Simulation summary

When BePd₂ (I4/mmm) is calculated with DFT (PBEsol), the ΔEf is -0.52 eV atom⁻¹.

We ran DFT (r2SCAN) on HeCa₁₆ (Im3̄m) (spin polarization neglected) and found that its ΔEf is 0.07 eV atom⁻¹.

When Y₂Te₃ (yttrium(III) telluride) (Fddd) is calculated with r²SCAN+rVV10, the ΔEf is -1.68 eV atom⁻¹.

When AlInNa₂Te₄ (I4̄) is calculated with r²SCAN+rVV10, the ΔEf is -0.76 eV atom⁻¹.